Computed values

According to r²SCAN+rVV10, a slab model of the tetragonal Hf0.5Zr0.5O2 (101) surface (P42/nmc, free-standing, 6 cation layers) (indexed on a 3.6 × 3.6 × 5.2 Å cell, Hf and Zr in alternate planes, bare, doped with 1 La for Hf and 1 interstitial H per 45 Å² cell, dopants in the outermost cation layer) (remark: not checked against measurements) has a solution energy (taking up hexagonal La2O3 and H2O and giving off monoclinic HfO2) of -2.504 eV per La and a change on doping in the vacuum-level step (face near the dopants minus far face) of -1.23 eV.

At the PBEsol on r²SCAN+rVV10 geometries level, an isolated slab with 6 metal-atom layers built from bulk P21/c HfO2 in the (-111) orientation (bare, doped with 2 La for Hf and 1 O vacancy per 44 Å² cell, dopants in the middle layers) (remark: not checked against measurements) shows a solution energy (taking up hexagonal La2O3 and giving off monoclinic HfO2) of 0.997 eV per La and a magnitude of the change on doping in the vacuum-level step of 0.33 eV.

According to one-shot HSE06 on r²SCAN+rVV10 orbitals and geometries, a free-standing (-111) film of 6 cation layers cut from monoclinic (P21/c) ZrO2 (bare, doped with 2 La for Zr and 1 O vacancy per 44 Å² cell, dopants in the second cation layer) (remark: not checked against measurements) has a solution energy (taking up hexagonal La2O3 and giving off monoclinic ZrO2) of 0.634 eV per La.